Task: estimate the DFT (r2SCAN) result for orthorhombic V5Ir in Cmmm, No. 65.
Answer: lowest zone-center optical phonon frequency (negative if imaginary) 175.8 cm⁻¹

Task: estimate the MACE-MPA-0 (machine-learned potential) result for rhombohedral Ti2W3 in R-3m, No. 166 ((0001)-plane biaxial strain: +3%).
Answer: lowest zone-center optical phonon frequency (negative if imaginary) 132.6 cm⁻¹

Q: What does DFT-PBEsol give for SnS2 in Pbcn?
A: The lowest zone-center optical phonon frequency (negative if imaginary) is 40.87 cm⁻¹.

Task: estimate the DFT-PBEsol result for orthorhombic Nb3C in Cmcm, No. 63.
Answer: lowest zone-center optical phonon frequency (negative if imaginary) 132.1 cm⁻¹, total EPC strength λ 0.484 and mean free path of electrons at 300 K 5.433 nm

Q: What does PET-OMAD-S (machine-learned potential) give for orthorhombic Hg4ZnSe2Te3 in Imm2, No. 44 (shear strain of +4.5% between the [001] and [010] directions)?
A: The lowest zone-center optical phonon frequency (negative if imaginary) is 13.82 cm⁻¹.

Q: What does PET-MAD-S 1.6 (machine-learned potential) give for MgIn2Te4 in P-42m?
A: The lowest zone-center optical phonon frequency (negative if imaginary) is 46.22 cm⁻¹.

Q: What does DFT (r2SCAN) give for LaGaSi2 in P-3m1 (on the lattice of LaAlSi2)?
A: The lowest zone-center optical phonon frequency (negative if imaginary) is 56.87 cm⁻¹.

Task: estimate the hybrid DFT (HSE06) result for rhombohedral InAl5P6 in R3, No. 146.
Answer: lowest zone-center optical phonon frequency (negative if imaginary) 89.08 cm⁻¹

Task: estimate the DFT (r2SCAN) result for rhombohedral Ga3Al2P4As in R3m, No. 160.
Answer: lowest zone-center optical phonon frequency (negative if imaginary) 59.17 cm⁻¹, average lattice thermal conductivity at 300 K 47.84 W/mK, in-plane (⊥ c) lattice thermal conductivity at 300 K 55.24 W/mK, c-axis component of the lattice thermal conductivity tensor at 300 K 33.04 W/mK and mean phonon thermal conductivity κ_ph at 300 K, excluding phonon-isotope scattering 49.22 W/mK

Q: What does DFT-PBEsol give for tetragonal BaMnAs in P4/nmm, No. 129?
A: The lowest zone-center optical phonon frequency (negative if imaginary) is 62.49 cm⁻¹.

Task: estimate the DFT-PBEsol result for tetragonal Nb2MoAu2 in I4/mmm, No. 139.
Answer: lowest zone-center optical phonon frequency (negative if imaginary) 101.2 cm⁻¹, ρ_ph(300 K) in the ab plane 37.05 uOhm cm, ρ_ph(300 K) along c 24.46 uOhm cm, total EPC strength λ 0.434 and mean free path of electrons at 300 K 6.624 nm

Q: What does PET-OMat-S (machine-learned potential) give for Ba2TlTaO6 in Fm-3m (+1.6% uniaxial strain along [001])?
A: The lowest zone-center optical phonon frequency (negative if imaginary) is -100.0 cm⁻¹.

Task: estimate the MACE-MPA-0 (machine-learned potential) result for tetragonal WCuAl4 in P4/mmm, No. 123.
Answer: lowest zone-center optical phonon frequency (negative if imaginary) 118.3 cm⁻¹

Q: What does DFT (r2SCAN) give for orthorhombic Tl3IBr2 in Immm, No. 71?
A: The lowest zone-center optical phonon frequency (negative if imaginary) is 20.41 cm⁻¹, the average high-frequency dielectric constant is 4.802 and the long-wavelength index of refraction (isotropic average) is 2.191.

Q: What does MACE-MPA-0+D3(BJ) (machine-learned potential) give for monoclinic Rb2ThAu2S4 in C2/m, No. 12?
A: The lowest zone-center optical phonon frequency (negative if imaginary) is 34.75 cm⁻¹.

Q: What does PET-OMAD-S+D3(BJ) (machine-learned potential) give for kesterite Cu2ZnSnSe4 (shear strain of +3% between the [110] and [001] directions)?
A: The lowest zone-center optical phonon frequency (negative if imaginary) is 53.49 cm⁻¹.

Task: estimate the PET-OMat-S (machine-learned potential) result for TaIr2B4 in Immm.
Answer: lowest zone-center optical phonon frequency (negative if imaginary) 64.54 cm⁻¹

Task: estimate the DFT-PBEsol result for tetragonal VS2 in P4_2/mnm, No. 136.
Answer: lowest zone-center optical phonon frequency (negative if imaginary) 47.04 cm⁻¹

Q: What does SevenNet-l3i5+D3(BJ) (machine-learned potential) give for rhombohedral BeZnSeTe in R3m, No. 160?
A: The lowest zone-center optical phonon frequency (negative if imaginary) is 31.09 cm⁻¹.

Task: estimate the DFT (LDA) result for tetragonal Ga2AlP2As in I-4m2, No. 119.
Answer: lowest zone-center optical phonon frequency (negative if imaginary) 81.52 cm⁻¹

Task: estimate the DFT-PBEsol result for tetragonal ordered In2.5Ga0.5S4 in I-4, No. 82 (uniaxial [110] strain of +1%).
Answer: lowest zone-center optical phonon frequency (negative if imaginary) 20.67 cm⁻¹

Q: What does DFT-PBEsol give for tetragonal Ti4NbCo in P4/mmm, No. 123 (shear strain of +2.25% between the [001] and [100] directions)?
A: The lowest zone-center optical phonon frequency (negative if imaginary) is 83.96 cm⁻¹.

Q: What does DFT-PBEsol give for Cs5H3F2 in C2/m (+1.2% biaxial strain in the (001) plane)?
A: The lowest zone-center optical phonon frequency (negative if imaginary) is 34.03 cm⁻¹, the average high-frequency dielectric constant is 2.897 and the long-wavelength index of refraction (isotropic average) is 1.702.

Task: estimate the DFT-PBEsol result for orthorhombic W2CuAl in Pmmm, No. 47.
Answer: lowest zone-center optical phonon frequency (negative if imaginary) -36.86 cm⁻¹

Q: What does PET-OMat-S (machine-learned potential) give for V2Co3Al in P4/mmm?
A: The lowest zone-center optical phonon frequency (negative if imaginary) is 139.7 cm⁻¹.

Task: estimate the DFT-PBEsol result for tetragonal Cd2OTe in I-42d, No. 122 ((001)-plane biaxial strain: +1.5%).
Answer: lowest zone-center optical phonon frequency (negative if imaginary) 40.50 cm⁻¹

Task: estimate the rVV10 result for triclinic AuGaSe2 in P1, No. 1 (in the AuGaTe2 lattice).
Answer: lowest zone-center optical phonon frequency (negative if imaginary) 45.73 cm⁻¹

Q: What does DFT-PBEsol give for trigonal NaHf2N3 in P-3m1, No. 164?
A: The lowest zone-center optical phonon frequency (negative if imaginary) is 71.73 cm⁻¹.

Q: What does SevenNet-l3i5 (machine-learned potential) give for Cr6PdPtN2 in Fm-3m?
A: The lowest zone-center optical phonon frequency (negative if imaginary) is -131.0 cm⁻¹.

Task: estimate the PET-OMAD-S (machine-learned potential) result for tetragonal Al2ZnGeN4 in I-4, No. 82.
Answer: lowest zone-center optical phonon frequency (negative if imaginary) 188.6 cm⁻¹

Q: What does PET-OMat-S (machine-learned potential) give for MgNi3Ag2 in P-3m1 (on the lattice of MgPd3Ag2)?
A: The lowest zone-center optical phonon frequency (negative if imaginary) is 57.15 cm⁻¹.

Q: What does DFT-PBEsol give for ScTiPt2 in P4/mmm?
A: The lowest zone-center optical phonon frequency (negative if imaginary) is 71.87 cm⁻¹.